The reaction Si-H* + AlMe3 → Si-AlMe2* + CH4 (ligand exchange on a hydrogen-ended surface) on H-terminated Si(100)-(2×1) with one H per dimer atom (1.18 nm² cell) was studied in transition-state theory on RPBE//r2SCAN+rVV10 (remark: not checked against measurements), where its log10 of the number of barrier crossings per second per free site from the gas at 1 Torr, 100 °C equals -17.2, its log10 of the number of barrier crossings per second per free site from the gas at 1 Torr, 200 °C equals -13.5, its log10 of the number of barrier crossings per second per free site from the gas at 1 Torr, 300 °C equals -11.1 and its log10 of the number of barrier crossings per second per free site from the gas at 1 Torr, 400 °C equals -9.4.
The reaction GeH4(g) → GeH3* + H* (dissociative adsorption) at the two atoms of one dimer (bare Si and bare Si) on clean Si(001)-(2×1) with a subsurface Ge atom under the reaction site (2.36 nm² cell) was studied in transition-state theory on r2SCAN+rVV10 (remark: this method missed its lab check on barriers), where its log10 of the number of barrier crossings per second per free site from the gas at 1 Torr, 400 °C equals 3.5, its log10 of the number of barrier crossings per second per free site from the gas at 1 Torr, 600 °C equals 3.4, its log10 of the number of barrier crossings per second per free site from the gas at 1 Torr, 800 °C equals 3.4, its log10 of the number of barrier crossings per second per free site from the gas at 1 Torr, 1000 °C equals 3.4, its log k (base 10, s⁻¹) referenced to the adsorbed state, T = 400 °C equals 9.9 and its log k (base 10, s⁻¹) referenced to the adsorbed state, T = 600 °C equals 10.4.
Within transition-state theory on HSE06-D3(BJ)//r2SCAN+rVV10 with a ωB97M-V cluster correction, the reaction O-H* + MoCl5 → O-MoCl4* + HCl (first ligand exchange) on α-cristobalite SiO2(101) with 4.9 Q3 silanols (single Si-OH) per nm² (1.63 nm² cell) (remark: r2SCAN+rVV10 missed its lab check on barriers) is found to have a log10 of the number of barrier crossings per second per free site from the gas at 1 Torr, 200 °C of 4.2, a log10 of the number of barrier crossings per second per free site from the gas at 1 Torr, 300 °C of 3.3, a log10 of the number of barrier crossings per second per free site from the gas at 1 Torr, 400 °C of 2.6, a log k (base 10, s⁻¹) referenced to the adsorbed state, T = 100 °C of 5.3, a log k (base 10, s⁻¹) referenced to the adsorbed state, T = 200 °C of 6.7 and a log k (base 10, s⁻¹) referenced to the adsorbed state, T = 300 °C of 7.6.